Computed values

| formula | symmetry | functional | result |
|---|---|---|---|
| AgMgVO<sub>4</sub> | No. 63 | the Bethe-Salpeter equation (on r²SCAN's bands) | BSE-calculated electron–hole binding energy of the lowest-lying spin-singlet exciton 1.079 eV; energy offset ΔE of the lowest optically bright exciton from the lowest singlet state 165 meV; total oscillator strength of the lowest bright exciton 0.20 per nm³; oscillator strength of the first bright exciton along its strongest polarization direction 0.6 per nm³; energy of the lowest singlet exciton relative to the lowest triplet 74.1 meV |
| AgMgF<sub>3</sub> | No. 148 | the Bethe-Salpeter equation (on r²SCAN's bands) | BSE-calculated electron–hole binding energy of the lowest-lying spin-singlet exciton 1.696 eV; energy offset ΔE of the lowest optically bright exciton from the lowest singlet state 1482 meV; total oscillator strength of the lowest bright exciton 0.12 per nm³; energy of the lowest singlet exciton relative to the lowest triplet 412.4 meV |